[LDA] bilayer of MoSiGeN4 (N-Si-N-Mo-N-Ge-N from the bottom) in AbBcBbA CbBaBbC stacking, stacking order: bottom → top, anions: uppercase (remark: not checked against measurements): energy above the AbBcBbA BaAcAaB stacking = 43.72 meV per unit cell, vertical distance between the nearest atomic planes of adjacent layers = 3.103 angstrom, electrostatic potential jump from the vacuum below to the vacuum above = -1020.8 mV, rigid-layer shear mode frequency = 7.1 1/cm, rigid-layer LBM frequency = 21.9 1/cm
[LDA] bilayer of MoSiGeN4 (N-Si-N-Mo-N-Ge-N from the bottom) on WSi2N4 in AbBcBbA CbBaBbC stacking, anion positions in capital letters, lowest plane first, strained to remove the lattice mismatch (remark: not checked against measurements): energy above the AbBcBbA BaAcAaB stacking = 44.70 meV per unit cell, vertical distance between the nearest atomic planes of adjacent layers = 3.185 angstrom, electrostatic potential jump from the vacuum below to the vacuum above = -563.2 mV, rigid-layer shear mode frequency = 5.8 1/cm, rigid-layer LBM frequency = 20.7 1/cm
[rev-vdW-DF2] bilayer of WSiGeN4 (N-Si-N-W-N-Ge-N from the bottom) on WSiGeN4 (N-Ge-N-W-N-Si-N from the bottom) midway between AbBcBbA BaAcAaB and AbBcBbA CbBaBbC stacking, stacking order: bottom → top, anions: uppercase (remark: not checked against measurements): energy above the AbBcBbA BaAcAaB stacking = 39.98 meV per unit cell, vertical distance between the nearest atomic planes of adjacent layers = 3.097 angstrom